We ran r2SCAN on polar Pca2₁ Hf0.5Zr0.5O2 containing Sr on 3.12% of cation sites together with compensating O-site vacancies on 1.56% of O sites (0 GPa, one Zr16Hf15SrO63 quasirandom supercell, spatially uniform +P to −P switching, cross-plane oxygen motion through Pbcm) (remark: not checked against measurements) and found that its ΔEsw (switching barrier) is 157.4 meV per formula unit, its E_reversed − E_initial (dopants fixed in place) is 0.8 meV per formula unit and its Ps along c (ΔP/2) is 66.4 μC/cm2.